Relaxed structures from a DFT study of the reaction IrCl(CO)3* → Ir(CO)3* + Cl* on Si-terminated IrSi(011) (axes b < a < c) precovered with 3.8 N(CH3)2 per nm²

They can include metastable forms and reference structures, such as a clean host or a free molecule. Learned potentials proposed many of the starting structures, and made any amorphous part.

A slab (C12H36Ir48N6Si48), relaxed in rev-vdW-DF2 with the first 48 atoms held:
150
Lattice="13.176 0 0 -5.5698 11.9409 0 0 0 25" pbc="T T F"
Si 6.923 2.416 6
Si -0.296 2.818 6
Si 2.237 5.401 6
Si 8.194 5.803 6
Si -2.449 8.386 6
Si 3.507 8.788 6
Si 6.04 11.371 6
Si -1.179 11.774 6
Ir 0.398 0.6 6.788
Ir 4.62 2.107 6.788
Ir 8.888 3.585 6.788
Ir -0.066 5.092 6.788
Ir 4.201 6.571 6.788
Ir 8.423 8.078 6.788
Ir -0.485 9.556 6.788
Ir 3.737 11.063 6.788
Ir 6.696 0.194 7.05
Ir 10.963 1.672 7.05
Ir 2.009 3.179 7.05
Ir 6.277 4.657 7.05
Ir -2.677 6.164 7.05
Ir 1.59 7.643 7.05
Ir 5.812 9.15 7.05
Ir -3.096 10.628 7.05
Si 2.703 0.961 7.837
Si 8.66 1.364 7.837
Si 11.193 3.947 7.837
Si 3.973 4.349 7.837
Si 6.506 6.932 7.837
Si -0.713 7.334 7.837
Si 1.82 9.917 7.837
Si 7.777 10.319 7.837
Si 12.434 0.724 8.916
Si 5.215 1.126 8.916
Si 7.747 3.709 8.916
Si 0.528 4.111 8.916
Si 3.061 6.694 8.916
Si 9.018 7.096 8.916
Si -1.625 9.68 8.916
Si 4.331 10.082 8.916
Ir 10.131 0.415 9.704
Ir 1.222 1.894 9.704
Ir 5.444 3.401 9.704
Ir 9.712 4.879 9.704
Ir 0.758 6.386 9.704
Ir 5.025 7.864 9.704
Ir -3.929 9.371 9.704
Ir 0.339 10.849 9.704
Ir 7.506 1.498 9.89
Ir -1.376 2.964 9.884
Ir 2.831 4.483 9.901
Ir 7.113 5.939 9.893
Ir -1.864 7.469 9.873
Ir 2.431 8.938 9.899
Ir 6.626 10.46 9.882
Ir -2.257 11.919 9.872
Si 3.527 2.257 10.71
Si 9.498 2.642 10.698
Si -1.178 5.246 10.694
Si 4.832 5.618 10.741
Si 7.302 8.24 10.683
Si 0.126 8.624 10.696
Si 2.604 11.235 10.736
Si -4.561 11.598 10.695
Si 0.078 2.087 11.882
Si 6.073 2.494 11.934
Si 8.584 5.053 11.924
Si 1.426 5.423 11.887
Si 3.915 8.043 11.927
Si -3.308 8.446 11.913
Si -0.726 11.035 11.922
Si 5.185 11.432 11.922
Ir 10.941 1.813 12.478
Ir 2.144 3.198 12.503
Ir -2.556 6.217 12.455
Ir 1.562 7.776 12.494
Ir 5.95 9.205 12.466
Ir -3.086 10.779 12.46
Ir 6.863 0.262 12.582
Ir 6.254 4.824 12.58
Ir 4.19 1.281 12.732
Ir 8.35 2.824 12.718
Ir -0.551 4.272 12.74
Ir 3.652 5.806 12.74
Ir 7.945 7.27 12.691
Ir -1.049 8.803 12.702
Ir 3.275 10.237 12.729
Ir 7.462 11.75 12.74
Si 1.847 0.984 13.379
Si -0.33 6.575 13.363
Si 9.085 0.618 13.637
Si 4.351 3.598 13.62
Si 10.322 3.951 13.614
Si 5.653 7.017 13.634
Si 8.155 9.531 13.603
Si 0.98 9.944 13.603
H 11.361 1.198 15.226
H 5.261 9.376 15.17
N 4.368 3.372 15.35
H 8.088 4.02 15.31
N 10.176 4.237 15.322
N 5.545 7.294 15.349
H 8.853 7.381 15.264
N 8.498 9.455 15.305
N 0.718 9.867 15.327
H -0.68 11.442 15.319
N 9.337 0.639 15.36
H 6.287 2.507 15.354
H 2.395 4.07 15.575
H -0.944 4.599 15.593
H 1.99 8.21 15.574
H -4.98 11.51 15.642
H 7.344 0.161 15.793
H 5.813 5.272 15.828
C 5.264 8.589 15.941
C 10.636 0.841 15.973
C 5.44 2.678 16.035
C 8.908 4.194 16.023
C 8.936 8.234 15.956
C -0.354 10.611 15.964
C 3.159 3.513 16.138
C 1.187 8.74 16.108
C -1.881 4.597 16.17
H -1.236 9.966 16.155
C -4.647 10.61 16.18
C 8.305 0.269 16.307
C 5.61 6.227 16.326
H 0.374 8.008 16.306
H -3.181 8.31 16.278
H 5.102 1.692 16.41
H 2.729 2.524 16.406
H 4.274 8.588 16.44
H 5.45 11.837 16.41
H 8.716 5.153 16.543
H -2.021 5.602 16.616
H -3.628 10.794 16.574
H 6.025 8.845 16.703
H 10.57 1.586 16.788
H 8.891 3.39 16.784
H 2.967 11.253 16.816
H 5.801 3.259 16.908
H 4.659 6.134 16.886
H 8.324 8.024 16.855
H -0.02 11.025 16.935
H -1.767 3.872 16.998
H 7.854 10.463 17.045
H 8.205 1.05 17.087
H 3.37 4.054 17.08
H 6.414 6.425 17.062
H 1.575 9.083 17.086
